Calculated properties

With PBEsol, we obtain for Si: the Si(001) surface with 1 B, 1 Cl and 2 H added, structure 3719a4 an energy from the start of 0.24 eV.